Simulation summary

Si vacancy with added 3 H near the interface of pseudomorphic Si0.75Ge0.25 on Si(001), in the Si0.75Ge0.25, 3.4 Å away from interface 1 | DFT (r2SCAN) (remark: one site in one model; shallow levels aren't counted) | q(E_F = E_VBM), Si0.75Ge0.25: 0.00 e | q (E_F at Si0.75Ge0.25 CBM): -1 e